DFT results

## OH-terminated amorphous SiO₂ (4.1 OH nm⁻²), band of the rock of CH3 bonded to Si (mixed with the symmetric Si-O stretch of O bonded to two Si; the highest in wavenumber of 3 such; 2 modes per cell) at the reacting site after the step O-H* + O-SiMe2(NMe2)* → (O)2SiMe2* + HNMe2 (earlier: SiMe2(NMe2)2 binds at O-H and loses NMe2 as HNMe2), 1.5 nm² cell
r2SCAN+rVV10 results
remark: such values missed their lab check in r2SCAN+rVV10; one small patch, and a learned potential made the glass; the product may have lower forms
harmonic vibrational frequency (intensity-weighted average): 876 cm-1

## non-crystalline In–Ga–Zn oxide with [In]:[Ga]:[Zn] = 2:3:1, O atom (bonded to 1 In, 2 Ga and 1 Zn; 3.90 Å from the defect) at interstitial H (charge -1; as H on metal; nearest metals Zn at 1.7 Å, Zn at 2.0 Å, In at 2.4 Å, In at 2.8 Å and Ga at 3.6 Å)
r2SCAN results
remark: not checked against measurements; a learned potential made the glass; usually not the lowest form at this charge; includes a lasting rearrangement of the glass; without the cell's charged background, about 0.2 eV higher per unit of positive charge; with the core hole its sign may differ
O 1s binding energy shift without final-state effects, relative to the O average in the defect-free film: 0.02 eV
initial-state O 1s core-level binding energy shift relative to the same atom in the defect-free structure: 0.01 eV

## N₂H₄(a) → NH₂NH(a) + H(a) on the Rh(111) surface with a preadsorbed fluorine density of 11.9 atoms/nm², 1.01 nm² cell
optB88-vdW//rev-vdW-DF2 results
remark: the same calculation in rev-vdW-DF2 missed its lab check on clean surfaces' barriers; a lower path, on which other bonds change too, may exist; any barrier to entering the layer is left out
apparent activation energy relative to the gas-phase reactant: -0.76 eV

## amorphous oxide of In and Zn in the atomic ratio 1:3, H atom (of a hydroxyl; nearest O at 1.000 and 1.59 Å; its O has Zn at 1.97 Å (which has 5 O), Zn at 2.00 Å (4 O), Zn at 2.02 Å (4 O)) at interstitial H (charge -1; as a hydroxyl; nearest metals Zn at 2.2 Å, Zn at 2.4 Å, Zn at 2.5 Å, Zn at 2.5 Å and Zn at 2.6 Å)
HSE06 on r2SCAN geometries results
remark: such values missed their lab check, which had only other elements; a learned potential made the glass; it may ionize in a larger cell; metals trap two of the electrons, and in HSE06 such forms are almost never as stable as charge +1
nuclear quadrupole coupling constant C_Q of ²H: 0.184 MHz
η (EFG): 0.06